Simulation summary

Calculations on TiSnS4 (P-3m1) (+2.4% biaxial strain in the (0001) plane, other dimensions held) with PBE+D3(BJ) yield an electron effective mass of 0.78 electron masses.

With GLLB-SC, we obtain for Zn2AsBr (P2) (remark: doubtful) an electron effective mass of 0.45 electron masses.

Calculations on h-BN (ε_[11-20] = -1%, uniaxial) with LDA yield an electron effective mass of 0.51 electron masses.

With SCAN, we obtain for ordered Al0.5In0.5GaO3 (#164) an electron effective mass of 0.27 electron masses.

With PBE, we obtain for SnSi2O6 (#5) (under biaxial strain of +0.8% in the (001) plane) an electron effective mass of 0.58 electron masses.

Calculations on Na3SbO4 (I-43m) with revTPSS yield an electron effective mass of 0.38 electron masses.

Calculations on PdNa2C2 (#164) with PBEsol yield an electron effective mass of 0.21 electron masses.

With GLLB-SC, we obtain for Se5S (#1) (ε_[001] = -1%, uniaxial) an electron effective mass of 0.29 electron masses.

Experimentally, SiC (α, P63mc) has an electron mass of 0.6 m_e (averaged effective mass). Calculations on 8H-SiC (P63mc) with LDA yield an electron effective mass of 0.38 electron masses.

With PBEsol, we obtain for a 2D slab of ZrHf2S6 (remark: doubtful) an electron effective mass of 0.43 electron masses.

With PBEsol, we obtain for ordered Mg0.8Cd0.2O (#71) an electron effective mass of 0.31 electron masses.

With PBEsol, we obtain for B2AlAs3 (#44) an electron effective mass of 0.33 electron masses.

Calculations on InAgCs2Cl6 (#225) (fixed Cs2AgInBr6 cell) with PBEsol yield an electron effective mass of 0.27 electron masses.

Calculations on CdSnO2 (#8) with LDA yield an electron effective mass of 1.25 electron masses.

Calculations on VCaAsO6 (#8) (under biaxial strain of +1% in the (001) plane) with r2SCAN (remark: doubtful) yield an electron effective mass of 4.78 electron masses.

Calculations on Li2SbBiO6 (#146) with PBEsol yield an electron effective mass of 0.45 electron masses.

Calculations on WZrO5 (#107) with LAK yield an electron effective mass of 0.49 electron masses.

Calculations on ordered Ge0.25Si0.75O2 (#143) (uniaxially strained by +1.6% along [0001], zero transverse strain) with LDA yield an electron effective mass of 1.25 electron masses.

Calculations on GeSi2O6 (#5) ((001)-plane biaxial strain: -4.5%, cell clamped out of plane) with PBE+D3 yield an electron effective mass of 0.51 electron masses.

Calculations on NbYO4 (#65) with r2SCAN yield an electron effective mass of 0.89 electron masses.

Calculations on ordered Hf0.5Ti0.5O2 (#26) (under biaxial strain of -0.75% in the (100) plane) with AM05 yield an electron effective mass of 1.47 electron masses.

With r2SCAN+rVV10, we obtain for demicheleite-(I) (BiSI) (#62) (uniaxially strained by -4.5% along [100], zero transverse strain) an electron effective mass of 0.35 electron masses.

With PBE+D3, we obtain for ordered AlTe0.5Se0.5 (#160) (remark: doubtful) an electron effective mass of 0.41 electron masses.

With PBE, we obtain for TaLiO3 (#15) ((100)-plane biaxial strain: -3%, cell clamped out of plane) an electron effective mass of 1.94 electron masses.

Calculations on TaSbO5 (I4mm) with PW91 yield an electron effective mass of 0.79 electron masses.

With RPBE, we obtain for InScCdO4 (#160) (ε_[0001] = +1.5%, uniaxial) an electron effective mass of 0.25 electron masses.

Calculations on ScB5N6 (#38) with LDA yield an electron effective mass of 0.68 electron masses.

Calculations on Al2BiLuO6 (#146) (under biaxial strain of +2.4% in the (0001) plane) with PBE yield an electron effective mass of 0.46 electron masses.

With GLLB-SC, we obtain for AlGa2As3 (#44) (under biaxial strain of +1.5% in the (001) plane) an electron effective mass of 0.07 electron masses.

Calculations on ZrPbO3 (#38) (under biaxial strain of +1.6% in the (010) plane) with r2SCAN yield an electron effective mass of 0.37 electron masses.

Calculations on Zn2CdMg3O6 (#8) (ε_[010] = +1.5%, uniaxial) with PBEsol (remark: doubtful: the differences between the cells may be largely numerical noise or rounding) yield an electron effective mass of 0.25 electron masses.

Calculations on Sn2HfSiO8 (#47) with PBE yield an electron effective mass of 0.28 electron masses.